Computed values

Task: estimate the PET-OMAD-S (machine-learned potential) result for TaTi2SiGe5 [C2].
Answer: Hill shear modulus 94.54 GPa, polycrystalline Young's modulus (Hill) 230.1 GPa, frequency of the highest optical mode at Γ in the computed cell 332.6 cm^-1, formation energy referenced to the C222 phases of Ti2TaGe6 and Ti2TaSi6 3.790 meV per atom, Voigt-Reuss-Hill Poisson ratio ν_VRH 0.217 and longitudinal sound speed in the polycrystalline material 5.696 km s⁻¹

Q: What does PET-OMAD-S+D3(BJ) (machine-learned potential) give for Te2As2S [C2/m]?
A: The Hill shear modulus is 26.50 GPa, the polycrystalline Young's modulus (Hill) is 68.83 GPa and the Voigt-Reuss-Hill Poisson ratio ν_VRH is 0.299.

Task: estimate the MACE-MPA-0 (machine-learned potential) result for K5RbAu2Br4 [C2].
Answer: Hill shear modulus 6.65 GPa, polycrystalline Young's modulus (Hill) 17.20 GPa, frequency of the highest optical mode at Γ in the computed cell 123.3 cm^-1, formation energy referenced to the Immm phases of Rb3AuBr2 and K3AuBr2 1.181 meV per atom, Voigt-Reuss-Hill Poisson ratio ν_VRH 0.293 and longitudinal sound speed in the polycrystalline material 2.524 km s⁻¹

Task: estimate the PET-OMat-S (machine-learned potential) result for RuFeCr2V12 [I4/mmm].
Answer: Hill shear modulus 52.25 GPa, polycrystalline Young's modulus (Hill) 144.2 GPa, frequency of the highest optical mode at Γ in the computed cell 307.1 cm^-1, Voigt-Reuss-Hill Poisson ratio ν_VRH 0.380, longitudinal sound speed in the polycrystalline material 6.193 km s⁻¹ and polycrystalline shear wave velocity 2.727 km s⁻¹

Q: What does GFN1-xTB (tight binding) give for ordered In0.6Al0.3Ga0.1P [C2]?
A: The Hill shear modulus is 29.08 GPa, the polycrystalline Young's modulus (Hill) is 76.70 GPa, the frequency of the highest optical mode at Γ in the computed cell is 378.3 cm^-1, the formation energy referenced to the I-4m2 phases of In3Ga2P5 and In3Al2P5 is -10.90 meV per atom, the Voigt-Reuss-Hill Poisson ratio ν_VRH is 0.319 and the hardness (Vickers, empirical estimate) is 4.391 GPa.

Q: What does PET-OMAD-S (machine-learned potential) give for InZnZr2 [Pmmm]?
A: The Hill shear modulus is 42.77 GPa, the polycrystalline Young's modulus (Hill) is 112.3 GPa, the Voigt-Reuss-Hill Poisson ratio ν_VRH is 0.312, the longitudinal sound speed in the polycrystalline material is 4.511 km s⁻¹, the polycrystalline shear wave velocity is 2.356 km s⁻¹ and the θD^el is 291.4 K.

Q: What does MACE-MPA-0 (machine-learned potential) give for Cr2WV [Fm-3m]?
A: The Hill shear modulus is 101.4 GPa, the polycrystalline Young's modulus (Hill) is 275.2 GPa, the elastic stiffness c11 is 539.8 GPa, the elastic stiffness c12 is 210.9 GPa, the elastic stiffness c44 is 72.58 GPa and the Voigt-Reuss-Hill Poisson ratio ν_VRH is 0.357.

Task: estimate the PET-MAD-S 1.6 (machine-learned potential) result for RuOs3Ta4 [C2].
Answer: Hill shear modulus 91.94 GPa, polycrystalline Young's modulus (Hill) 239.8 GPa, frequency of the highest optical mode at Γ in the computed cell 191.8 cm^-1, formation energy referenced to the Imma phases of TaRu and TaOs -6.690 meV per atom, Voigt-Reuss-Hill Poisson ratio ν_VRH 0.304 and longitudinal sound speed in the polycrystalline material 4.244 km s⁻¹